Computed values

According to PBEsol, TiIrRuSn (I-4m2) has an elastic constant C13 of 178.6 GPa, an elastic constant C33 of 345.1 GPa, an elastic constant C44 of 100.6 GPa, a Poisson's ratio (Hill average) of 0.314, a longitudinal speed of sound in a polycrystal of 5.396 km/s and a transverse speed of sound in a polycrystal of 2.811 km/s. At the PBEsol level, Zn2SeTe (No. 156) shows an elastic constant C13 of 33.06 GPa, an elastic constant C33 of 111.3 GPa, an elastic constant C44 of 20.65 GPa, a Poisson's ratio (Hill average) of 0.308, a longitudinal speed of sound in a polycrystal of 4.026 km/s and a transverse speed of sound in a polycrystal of 2.121 km/s. According to LDA, AuCs3I2 (No. 139) has an elastic constant C13 of 2.24 GPa, an elastic constant C33 of 34.50 GPa, an elastic constant C44 of 1.93 GPa, a Poisson's ratio (Hill average) of 0.323, a longitudinal speed of sound in a polycrystal of 2.028 km/s and a transverse speed of sound in a polycrystal of 1.038 km/s. According to HISS, TaK2FrO4 (No. 121) has an elastic constant C13 of 25.62 GPa, an elastic constant C33 of 30.90 GPa, an elastic constant C44 of 12.40 GPa, a Poisson's ratio (Hill average) of 0.340, a longitudinal speed of sound in a polycrystal of 3.025 km/s and a transverse speed of sound in a polycrystal of 1.489 km/s. At the PBEsol level, MoCoN2 (No. 186) shows an elastic constant C13 of 158.9 GPa, an elastic constant C33 of 777.6 GPa, an elastic constant C44 of 63.07 GPa, a largest spin moment on one atom of 0.730 μB, a Poisson's ratio (Hill average) of 0.322 and a longitudinal speed of sound in a polycrystal of 7.664 km/s. According to PBEsol, ScCdAsS (No. 160) has an elastic constant C13 of 47.66 GPa, an elastic constant C33 of 88.40 GPa, an elastic constant C44 of 8.14 GPa, a Poisson's ratio (Hill average) of 0.411, a longitudinal speed of sound in a polycrystal of 4.128 km/s and a transverse speed of sound in a polycrystal of 1.606 km/s. According to PBEsol, Ir5Co3 (P4/mmm) has an elastic constant C13 of 229.5 GPa, an elastic constant C33 of 484.1 GPa, an elastic constant C44 of 243.1 GPa, a largest spin moment on one atom of 1.091 μB, a Poisson's ratio (Hill average) of 0.245 and a longitudinal speed of sound in a polycrystal of 5.638 km/s. According to AM05, CdRb2F2Cl2 (No. 139) has an elastic constant C13 of 9.73 GPa, an elastic constant C33 of 35.79 GPa, an elastic constant C44 of 5.05 GPa, a Poisson's ratio (Hill average) of 0.301, a longitudinal speed of sound in a polycrystal of 3.290 km/s and a transverse speed of sound in a polycrystal of 1.754 km/s. At the PBEsol level, AlAuS2 (No. 84) shows an elastic constant C13 of 8.46 GPa, an elastic constant C33 of 72.75 GPa, an elastic constant C44 of 6.30 GPa, a Poisson's ratio (Hill average) of 0.241, a longitudinal speed of sound in a polycrystal of 2.216 km/s and a transverse speed of sound in a polycrystal of 1.295 km/s. According to PBEsol, Mo2Al (I4/mmm) has an elastic constant C13 of 147.3 GPa, an elastic constant C33 of 285.2 GPa, an elastic constant C44 of 83.83 GPa, a Drude plasma energy (mean over directions) of 4.786 eV, a Drude plasma energy (in the basal plane) of 4.582 eV and a Drude plasma energy (along c) of 5.169 eV. According to PBEsol, MgCaS2 (No. 123) has an elastic constant C13 of 29.88 GPa, an elastic constant C33 of 144.2 GPa, an elastic constant C44 of 38.77 GPa, a Poisson's ratio (Hill average) of 0.225, a longitudinal speed of sound in a polycrystal of 6.965 km/s and a transverse speed of sound in a polycrystal of 4.148 km/s. According to PBEsol, Ni3Sb (No. 139) has an elastic constant C13 of 170.2 GPa, an elastic constant C33 of 241.1 GPa, an elastic constant C44 of 74.89 GPa, a Drude plasma energy (mean over directions) of 5.239 eV, a Drude plasma energy (in the basal plane) of 4.875 eV and a Drude plasma energy (along c) of 5.900 eV. According to HISS, InK2H5 (No. 123) has an elastic constant C13 of 8.69 GPa, an elastic constant C33 of 60.12 GPa, an elastic constant C44 of 8.38 GPa, a Poisson's ratio (Hill average) of 0.257, a longitudinal speed of sound in a polycrystal of 3.664 km/s and a transverse speed of sound in a polycrystal of 2.097 km/s. At the PBEsol level, WAlScO6 (No. 163) shows an elastic constant C13 of 118.9 GPa, an elastic constant C33 of 279.0 GPa, an elastic constant C44 of 112.6 GPa, a Poisson's ratio (Hill average) of 0.274, a longitudinal speed of sound in a polycrystal of 7.414 km/s and a transverse speed of sound in a polycrystal of 4.135 km/s. According to PBEsol, MgBa2Te2I2 (No. 139) has an elastic constant C13 of 16.37 GPa, an elastic constant C33 of 53.42 GPa, an elastic constant C44 of 1.95 GPa and a Poisson's ratio (Hill average) of 0.374. At the r²SCAN level, Ca2SrAs2 (No. 164) shows an elastic constant C13 of 27.17 GPa, an elastic constant C33 of 49.17 GPa, an elastic constant C44 of 32.63 GPa, a Poisson's ratio (Hill average) of 0.258, a longitudinal speed of sound in a polycrystal of 4.547 km/s and a transverse speed of sound in a polycrystal of 2.597 km/s.